Formula & Space group & Theory & Result \\
\hline
VCr$_{3}$ intermetallic & Cmcm, #63 & r²SCAN & vanadium site moment -1.35 μB \\
C$_{11}$H$_{13}$N$_{3}$O$_{8}$ & P$\bar{1}$, #2 & r2SCAN+rVV10 & occupation n_2p per C atom 2.4; occupied C 2p band centre relative to the VBM -5.38 eV; occupation n_1s per H atom 0.6; occupied H 1s band centre relative to the VBM -6.16 eV; occupation n_2p per O atom 4.7; occupied O 2p band centre relative to the VBM -3.70 eV \\
C4H10N2O10Zn & C2/c & r2SCAN+rVV10 shifted to the HSE06 gap & index of refraction for b-polarized light (589 nm) 1.57; index of refraction at 589 nm along a principal axis tilted 20° from a 1.62; 589 nm refractive index for polarization 19° off the c-axis 1.68 \\
RbH$_{5}$P$_{2}$O$_{8}$ & C2/c, #15 & r²SCAN & Bader partial charge averaged over Rb sites 0.92 e; Bader partial charge averaged over H sites 0.67 e; Bader partial charge averaged over P sites 3.88 e; Bader partial charge averaged over O sites -1.50 e \\
ZrCu$_{2}$P$_{2}$ (zirconium copper phosphide) & Cmcm, #63 & r²SCAN & shear modulus 74.3 GPa; Young's modulus (Y) 191 GPa; Poisson's ratio 0.29; density 6.52 g cm⁻³; bulk modulus 149 GPa; universal anisotropy index (5G_V/G$_{R}$ + K$_{V}$/K$_{R}$ − 6) 0.11 \\
Ba$_{5}$Pd$_{2}$In intermetallic & I4/mcm, #140 & r²SCAN & bulk modulus K 23 GPa \\
CrMoF$_{6}$ (chromium molybdenum fluoride) & R$\bar{3}$, #148 & r2SCAN+U & magnetic moment per atom 0.0 μB per atom \\
KBa$_{2}$TcO$_{6}$ (potassium barium technetium oxide) & P2$_{1}$/c, #14 & r²SCAN & conduction-band effective mass 2° off the bc-plane normal 1.4 mₑ; effective mass of electrons along the crystallographic b axis 1.4 mₑ; conduction-band effective mass at 2° from the c axis 2.0 mₑ \\
Sr$_{3}$CaZn$_{4}$ intermetallic & P4/mmm, #123 & r²SCAN & lightness in the CIE L*a*b* color space 82; CIELAB a* -2; CIELAB b* (+ yellow, − blue) 1; C* value in CIELAB color space 2 \\
Cs$_{2}$PtI$_{4}$ (cesium platinum iodide) & I4/mmm, #139 & r2SCAN+rVV10 shifted to the HSE06 gap & index of refraction at 589 nm for light polarized perpendicular to the c-axis 2.07; refractive index along the c axis at 589 nm 1.77 \\
La$_{5}$AuSe$_{4}$ (lanthanum gold selenide) & Immm, #71 & r2SCAN+rVV10 & real part ε$_{1}$ of the complex permittivity for 633 nm light -1.7; imaginary relative permittivity (2nk) at 633 nm 3.7 \\
Zr2RhCu & P21/m & r²SCAN & 44 component of the elastic stiffness tensor in Voigt notation 62.4 GPa; 55 component of the elastic stiffness tensor in Voigt notation 25.4 GPa; 66 component of the elastic stiffness tensor in Voigt notation 68.2 GPa; 15 component of the elastic stiffness tensor in Voigt notation 23.2 GPa; 25 component of the elastic stiffness tensor in Voigt notation -5.4 GPa; 35 component of the elastic stiffness tensor in Voigt notation -3.0 GPa \\
La$_{2}$Ag intermetallic & P4/mmm, #123 & r²SCAN & logarithmic volume derivative of the magnetic moment 5.79; bulk modulus 33.8 GPa \\
ZrTaIr$_{6}$ intermetallic & P4/mmm, #123 & r²SCAN & Bader partial charge averaged over Zr sites 1.86 e; Bader partial charge averaged over Ta sites 1.80 e; Bader partial charge averaged over Ir sites -0.61 e \\
Nb$_{2}$RhPd intermetallic & P4/mmm, #123 & r²SCAN & worst-axis ρ$_{0λ}$ 7.23 ×10⁻¹⁶ Ω m² \\
C7H7NO3S & P-1 & r2SCAN+rVV10 & 44 component of the elastic stiffness tensor in Voigt notation 5.4 GPa; 55 component of the elastic stiffness tensor in Voigt notation 12.0 GPa; 66 component of the elastic stiffness tensor in Voigt notation 6.8 GPa; 14 component of the elastic stiffness tensor in Voigt notation 2.2 GPa; 15 component of the elastic stiffness tensor in Voigt notation 2.5 GPa; 16 component of the elastic stiffness tensor in Voigt notation 6.3 GPa \\
manganese carbonate & Pnma, no. 62 & r2SCAN+U & nearest-neighbour bond length d(C–O) 1.28 Å; nearest-neighbour bond length d(Mn–O) 2.18 Å \\
NaTaO$_{2}$ (sodium tantalum oxide) & P6$_{3}$/mmc, #194 & r²SCAN & density-of-states mass of conduction electrons 4.2 mₑ; 300 K effective density of conduction-band states N$_{C}$ 2.1e+20 cm^-3; energy separation between the two lowest conduction bands 0.20 eV; m$_{h}$* 0.71 mₑ; density of states effective mass of holes 0.71 mₑ; hole effective density of states (Nv) at room temperature 1.5e+19 cm^-3 \\
LaMg$_{7}$Al$_{5}$ intermetallic & Imm2, #44 & r²SCAN & unscreened plasma energy of the conduction electrons 4.82 eV; unscreened plasma energy (minimum over polarisation directions) 4.01 eV; lowest plasmon excitation energy 12.66 eV; −ε$_{1}$/ε$_{2}$ at 633 nm 0.98; α$_{s}$ (opaque sample) 23 %; daylight transmission at 10 nm thickness 17 % \\
CrCsAs$_{2}$O$_{7}$ & P2$_{1}$/c, #14 & r2SCAN+U & hole effective mass along [001] 3.9 mₑ; hole effective mass along the b axis 14 mₑ \\
Sc$_{4}$In intermetallic & I4/mmm, #139 & r²SCAN & average volume per atom 24 Å3/atom \\
ScMgPt$_{2}$ intermetallic & Cmmm, #65 & r²SCAN & width of the hyperbolic region 0.00 eV; average interband contribution to Im(ε) in the 800–2500 nm range 36 \\
MgAlH$_{5}$ (magnesium aluminum hydride) & C222$_{1}$, #20 & r²SCAN & electron effective mass 0.48 mₑ \\
Ba$_{8}$Y$_{4}$Cu$_{12}$O$_{27}$ (barium yttrium copper oxide) & C2/m, #12 & r²SCAN & magnetic moment per atom 0.0 μB per atom \\